BaSrHf2O6 (Fm-3m); rev-vdW-DF2 (remark: doubtful: it includes the strain energy of another functional's geometry); relative energy taking the P4/mmm atomic ordering with 33% unlike-species pairs as zero: 3.963 meV atom⁻¹
Mg6AuAg (P4/mmm), ordering with P4/mmm symmetry, 67% of pairs unlike; EAM (force field); relative energy taking the P4/mmm atomic ordering with 33% unlike-species pairs as zero: 0.068 meV atom⁻¹
KLaTi2O6 (Fm-3m); DFT-LDA; relative energy taking the P4/mmm atomic ordering with 33% unlike-species pairs as zero: 51.84 meV atom⁻¹
ScBa2BiO6 (Fm-3m), P4/mmm order with 100% unlike pairs; AM05 (remark: doubtful: it includes the strain energy of another functional's geometry); relative energy taking the P4/mmm atomic ordering with 33% unlike-species pairs as zero: -56.87 meV atom⁻¹
Hf2VRh (I41/amd); RPBE (remark: doubtful: it includes the strain energy of another functional's geometry); relative energy taking the P4/mmm atomic ordering with 33% unlike-species pairs as zero: 5.395 meV atom⁻¹
BaSrTi2O6 (Fm-3m); rigid-ion Morse (force field); relative energy taking the P4/mmm atomic ordering with 33% unlike-species pairs as zero: 5.665 meV atom⁻¹
Ba2FeNbO6 (I4/mmm); PET-OMat-S (machine-learned potential); relative energy taking the P4/mmm atomic ordering with 33% unlike-species pairs as zero: -30.66 meV atom⁻¹